Calculated properties

## clean monoclinic ZrO2(-111) surface, C atom (bonded to H and 2 C; one of 4 alike) of intact adsorbed MgCp2, surface coverage 0.75 nm⁻²
HSE06 ΔSCF on r²SCAN+rVV10 geometries results
remark: not checked against measurements; partly dissociated, with a bond stretched by over 18%
C 1s BE shift from Cp2Mg vapor (reference atom: C bonded to H, 2 C and Mg): -0.89 eV

## bare Ru(0001), C atom (bonded to H and 2 C, and to Ru of the surface; one of 2 alike) of intact adsorbed HfCp2Me2, coverage 0.99 per nm²
RPBE ΔSCF on r²SCAN+rVV10 geometries results
remark: not checked against measurements; partly dissociated, with a bond stretched by over 18%
core-level C 1s binding-energy shift (relative to C bonded to H, 2 C and Hf in gaseous HfCp2Me2, after adding the adsorbate-free surface's work function): -1.10 eV

## α-cristobalite SiO2(101) surface with 2.4 OSi(CH3)3 and 2.4 OH groups per nm², C atom (in C5H10O2; bonded to 3 H and C; one of 3 alike) of reacted tBuCOOH (turned into C6H13O2 (with CH3 from the slab, on Si)), surface coverage 0.61 nm⁻²
HSE06 ΔSCF on r²SCAN+rVV10 geometries results
remark: not checked against measurements; one of several forms of this termination; other products may be lower
core-level C 1s binding-energy shift (relative to C bonded to 3 H and C in gaseous tBuCOOH, a mean over 3 such atoms): -0.77 eV

## bare α-Al2O3(0001), C atom (bonded to H, C and 2 Co, and to Al of the surface) of intact adsorbed dicobalt hexacarbonyl tert-butylacetylene, coverage 0.73 per nm²
r²SCAN ΔSCF on r²SCAN+rVV10 geometries results
remark: not checked against measurements; a bond of the surface opens
core-level C 1s binding-energy shift (relative to C bonded to H, C and 2 Co in gaseous CCTBA): 0.07 eV
initial-state part of the C 1s shift (relative to C bonded to H, C and 2 Co in gaseous CCTBA): 0.84 eV
final-state (screening) part of the C 1s shift (relative to C bonded to H, C and 2 Co in gaseous CCTBA): -0.77 eV